{"formula": "Ca₂PdCu₂", "sg": "No. 71", "xc": "r2SCAN meta-GGA", "free-carrier plasma frequency [eV]": 4.95, "root-mean-square Fermi velocity [×10⁵ m/s]": 6.67, "product of resistivity and mean free path [×10⁻¹⁶ Ω m²]": 13.8, "lowest plasma frequency ω_p [eV]": 4.21, "largest intraband plasma frequency [eV]": 5.41, "product of bulk resistivity and mean free path (ρ_0λ) along the optimal axis [×10⁻¹⁶ Ω m²]": 11.6}
{"formula": "ZrAu6Ga", "sg": "C2/m", "xc": "r2SCAN meta-GGA", "free-carrier plasma frequency [eV]": 3.55, "root-mean-square Fermi velocity [×10⁵ m/s]": 6.04, "product of resistivity and mean free path [×10⁻¹⁶ Ω m²]": 25.3, "lowest plasma frequency ω_p [eV]": 2.65, "largest intraband plasma frequency [eV]": 4.20, "product of bulk resistivity and mean free path (ρ_0λ) along the optimal axis [×10⁻¹⁶ Ω m²]": 18.3}
{"formula": "Fe2Zn", "sg": "I41/amd", "xc": "r2SCAN meta-GGA", "free-carrier plasma frequency [eV]": 4.71, "root-mean-square Fermi velocity [×10⁵ m/s]": 5.03, "product of resistivity and mean free path [×10⁻¹⁶ Ω m²]": 13.4, "lowest plasma frequency ω_p [eV]": 4.18, "largest intraband plasma frequency [eV]": 4.95, "product of bulk resistivity and mean free path (ρ_0λ) along the optimal axis [×10⁻¹⁶ Ω m²]": 12.5}
{"formula": "ScPdSn", "sg": "No. 190", "xc": "r2SCAN meta-GGA", "free-carrier plasma frequency [eV]": 1.95, "root-mean-square Fermi velocity [×10⁵ m/s]": 3.02, "product of resistivity and mean free path [×10⁻¹⁶ Ω m²]": 41.9, "lowest plasma frequency ω_p [eV]": 1.25, "largest intraband plasma frequency [eV]": 2.88, "product of bulk resistivity and mean free path (ρ_0λ) along the optimal axis [×10⁻¹⁶ Ω m²]": 22.0}
{"formula": "Ca₈PdAg₂", "sg": "No. 12", "xc": "r2SCAN meta-GGA", "free-carrier plasma frequency [eV]": 3.23, "root-mean-square Fermi velocity [×10⁵ m/s]": 3.87, "product of resistivity and mean free path [×10⁻¹⁶ Ω m²]": 19.9, "lowest plasma frequency ω_p [eV]": 3.09, "largest intraband plasma frequency [eV]": 3.35, "product of bulk resistivity and mean free path (ρ_0λ) along the optimal axis [×10⁻¹⁶ Ω m²]": 18.9}
{"formula": "Y₅Mg₄Zn", "sg": "No. 123", "xc": "r2SCAN meta-GGA", "free-carrier plasma frequency [eV]": 3.03, "root-mean-square Fermi velocity [×10⁵ m/s]": 3.27, "product of resistivity and mean free path [×10⁻¹⁶ Ω m²]": 20.1, "lowest plasma frequency ω_p [eV]": 2.94, "largest intraband plasma frequency [eV]": 3.07, "product of bulk resistivity and mean free path (ρ_0λ) along the optimal axis [×10⁻¹⁶ Ω m²]": 19.3}
{"formula": "TaNi2P", "sg": "Pnma", "xc": "r2SCAN meta-GGA", "free-carrier plasma frequency [eV]": 1.58, "root-mean-square Fermi velocity [×10⁵ m/s]": 2.55, "product of resistivity and mean free path [×10⁻¹⁶ Ω m²]": 55.7, "lowest plasma frequency ω_p [eV]": 1.48, "largest intraband plasma frequency [eV]": 1.67, "product of bulk resistivity and mean free path (ρ_0λ) along the optimal axis [×10⁻¹⁶ Ω m²]": 47.9}
{"formula": "La₅Pd₂O₁₂", "sg": "No. 12", "xc": "r2SCAN meta-GGA", "free-carrier plasma frequency [eV]": 0.73, "root-mean-square Fermi velocity [×10⁵ m/s]": 0.91, "product of resistivity and mean free path [×10⁻¹⁶ Ω m²]": 90.9, "lowest plasma frequency ω_p [eV]": 0.48, "largest intraband plasma frequency [eV]": 0.91, "product of bulk resistivity and mean free path (ρ_0λ) along the optimal axis [×10⁻¹⁶ Ω m²]": 62.1}